DFT results

With HSE06, we obtain for CuMg₄V₂O₁₀ (copper magnesium vanadium oxide) (C2/m, monoclinic) a maximum local magnetic moment of 0.72 Bohr magnetons, a magnetization of 0.00 T and an energy of the lowest non-ferromagnetic order relative to the ferromagnetic state of -63 meV per magnetic atom. With r2SCAN+DMFT at 600 K with a fixed double counting, we obtain for Mn₃RuN (manganese ruthenium nitride) (Pm3̄m, cubic) (double counting: fixed, bands: r2scan, kelvin: 600) a share of the density of states projected onto magnetic ions at the poorer gap edge in dynamical mean-field theory (0 if there is no gap or a wide band sets it) of 0.00 %. Calculations on Zn3MoO6 (R3) with r2SCAN yield a formation energy from the elements of -1.73 eV per atom. Calculations on MgBeS₂ (magnesium beryllium sulfide) (Pna2₁, orthorhombic) with r2SCANh yield a computed Eg (direct) of 5.40 eV, a mass density of 2.23 g/cc and a signed distance to the hull of all other phases (positive above) of 56 meV/atom.